First-principles data

| crystal | space group | case | theory | remark | result |
|---|---|---|---|---|---|
| monoclinic ZrO2 | P21/c | C on O's site next to F on O's site, charge 0, spin 1/2, on the O site with 4 Zr at a mean 2.21 Å and the O site with 3 Zr at a mean 2.09 Å, about C1 symmetry, nucleus: Zr with 5 O at 2.03 to 2.30 Å, 1 C at 2.20 Å and 1 F at 2.35 Å, 2.2 Å from the atom with the most spin | DD-PBE0 on HSE06 geometries | this charge is never the stable one; the sign means little, as η is near 1 | quadrupolar coupling constant of ⁹¹Zr -41.2 MHz |
| ordered Hf<sub>0.5</sub>Zr<sub>0.5</sub>O<sub>2</sub> | Pc, #7 | pair made of Al substituting for Zr and N substituting for O, polar orthorhombic phase, Hf and Zr in alternate (001) planes, charge -1, spin 1/2, on the O site with 1 Hf and 2 Zr at a mean 2.11 Å, about C1 symmetry, nucleus: Zr with 6 O at 2.02 to 2.35 Å and 1 N at 2.25 Å, 2.25 Å from the atom with the most spin | PBEsol on HSE06 geometries | - | quadrupolar coupling constant of ⁹¹Zr 25.7 MHz; integrated spin magnetization in the atom's Voronoi volume -0.007 electrons |
| monoclinic HfO2 | P21/c | La on Hf's site next to Zr on Hf's site, charge +2, spin 3/2, about C1 symmetry, nucleus: Zr with 7 O at 2.05 to 2.19 Å, part of the defect, 7.86 Å from the atom with the most spin | DD-PBE0 on HSE06 geometries | - | quadrupolar coupling constant of ⁹¹Zr 11.3 MHz; integrated spin magnetization in the atom's Voronoi volume -0.026 electrons |